Q: What does HSE06 give for the (010) Co₂AgCu₂Al₅ surface in #8 (8.0 Å film)?
A: The DOS near EF (about ±0.2 eV) is 0.275 states/eV per atom.

Task: estimate the HSE06 result for the (100) FeCuO surface in #129 (11.3 Å film) (remark: not the ground state).
Answer: DOS near EF (about ±0.2 eV) 0.079 states/eV per atom, spin polarisation of the electronic states near the Fermi level -44.35 % and maximum local spin moment 3.574 μ_B